rhombohedral Hg3Se2Te2Zn (R3m) | Stillinger-Weber (force field) | lowest q = 0 optical phonon frequency ν_opt (minus sign if imaginary) 29.07 cm⁻¹